Computed values

DFT (LDA) predicts that the (100) K1 Mn1 Te2 surface (I-4m2) (film 10.7 angstroms in thickness) has a work function φ of 3.8 eV.
r2SCAN-L predicts that the (010) surface of Hf2Ni2GaBi (I-42d) (8.5 Å film) has a work function φ of 4.0 eV.